Computed values

PET-OMat-S+D3(BJ) (machine-learned potential) run on ZrSnS4 in P2/m, sheet, 1 layer finished: cleavage energy = 0.4 J/m2
SevenNet-l3i5+D3(BJ) (machine-learned potential) run on rhombohedral WS2, ultrathin sheet, thickness of 2 layers finished: cleavage energy = 0.6 J/m2
PET-OMAD-S+D3(BJ) (machine-learned potential) run on monoclinic Bi3SbSe3Te3 in Pm, ultrathin sheet, thickness of 2 layers finished: cleavage energy = 0.7 J/m2
PBE+D3(BJ) run on 1T-SnSSe, ultrathin sheet, thickness of 3 layers finished: cleavage energy = 0.4 J/m2
MACE-MPA-0+D3(BJ) (machine-learned potential) run on monoclinic CdMgCl4 in C2/m, ultrathin sheet, thickness of 2 layers finished: cleavage energy = 0.2 J/m2
PBE+D3(BJ) run on monoclinic ZrHf4S10 in C2/m, ultrathin sheet, 1 layer thick finished: cleavage energy = 0.4 J/m2
rVV10 run on rhombohedral graphite (C) in R-3m, ultrathin sheet, thickness of 3 layers finished: cleavage energy = 0.5 J/m2
PET-OMat-S+D3(BJ) (machine-learned potential) run on GaTeCl in Pnnm, sheet, 2 layers finished: cleavage energy = 0.3 J/m2
PBE+D3(BJ) run on α-SnO, ultrathin sheet, thickness of 2 layers finished: cleavage energy = 0.6 J/m2
rev-vdW-DF2 run on rhombohedral TaSnTiS6 in R3, ultrathin sheet, thickness of 2 layers finished: cleavage energy = 0.3 J/m2
PBE+D3(BJ) run on BiSbSe3 in R3m, sheet, 2 layers finished: cleavage energy = 0.4 J/m2
PBE+D3(BJ) run on rhombohedral MoS2, ultrathin sheet, thickness of 2 layers finished: cleavage energy = 0.5 J/m2